Simulation summary

DFT-r2SCAN predicts that Ga₄Pt₂Zn [R-3m] has an absorptive part of the interband relative permittivity at 3 eV of 12 and an absorptive part of the interband relative permittivity at 5 eV of 5.7.